Calculated properties

| Crystal | System | Theory | Mean travel of the anions relative to the cations [Å] | Effective charge of an anion over its travel [e] |
|---|---|---|---|---|
| wurtzite-type Al0.75Sc0.25N containing Ge at 12.5% of cation sites and charge-balancing cation vacancies at 4.17% of cation sites | fully relaxed, one Al28Sc12Ge6N48 SQS, uniform switching through the layered hexagonal (P6_3/mmc) structure | r²SCAN+rVV10 | 1.055 | -3.03 |
| Zr-doped o-HfO2 (Pca2₁) at 50% of the cation sites, with the dopants layered in successive adjacent cation planes perpendicular to a | uniform P → −P switching, O through the cation planes via Pbcm, unstressed Hf16Zr16O64 cell | r²SCAN+rVV10 | 0.690 | -2.03 |